crystal	system	theory	shortest adsorbate–surface H–Ni distance [Å]
SiHMe3 adsorbed on bare NiAl(110)	intact molecule, surface coverage 1.08 nm^-2	rev-vdW-DF2	1.71